First-principles data

At the MACE-MPA-0 (machine-learned potential) level, a neutral yttrium-on-aluminum antisite (Y_Al) in Y₃IrPd₂Al₃ (P31m, No. 157) (27-atom cell, μ_i = μ_i(pure element)) shows a formation energy of 1.03 eV.